First-principles data

Crystal, Space group, Case, Functional, V/N [Å^3/atom]
tetragonal ZrPbO2Se, "P4mm, tetragonal", +1% (100) biaxial strain, PBE, 20.3
trigonal Al7Cu4Ni2Co2, "P3m1, trigonal", -1.2% (0001) biaxial strain, EAM (force field), 15.0